Simulation summary

[r²SCAN+rVV10] Ag3AsSe4 (Pmn21): volumetric mass density = 6.03 g/cc
[r2SCAN meta-GGA] RhHf2Si2 (P4/mbm): interband part of Im ε(ω) at a photon energy of 0.5 eV = 7.0, interband part of Im ε(ω) at a photon energy of 0.75 eV = 15, interband part of Im ε(ω) at a photon energy of 1 eV = 18, interband part of Im ε(ω) at a photon energy of 1.25 eV = 20, interband part of Im ε(ω) at a photon energy of 1.5 eV = 21, interband part of Im ε(ω) at a photon energy of 2 eV = 23